Simulation summary

- Ca2TaN3 (Cmc2_1): DFT-r2SCAN refractive index n_a (E ∥ a) 2.230, n (E ∥ b) 2.215, n (E ∥ c) 2.273
- Ag3(SO4)F (P-43m): DFT-r2SCAN ⟨ħω_LO⟩ 38 meV
- CuMnGeS4 (Imma): DFT-r2SCAN one-dimensional r.m.s. amplitude of vibration of copper atoms at 298 K 0.104 Å, one-dimensional r.m.s. amplitude of vibration of manganese atoms at 298 K 0.084 Å, one-dimensional r.m.s. amplitude of vibration of germanium atoms at 298 K 0.092 Å, one-dimensional r.m.s. amplitude of vibration of sulfur atoms at 298 K 0.091 Å
- PtCr2O6 (Pnnm): r²SCAN+U average phonon frequency ⟨ω⟩ 413 1/cm, first-moment Debye temperature 792 K, widest gap in the phonon density of states 15 1/cm, E_ZPE 76.7 meV per atom, constant-volume specific heat capacity at 298 K 0.405 J g⁻¹ K⁻¹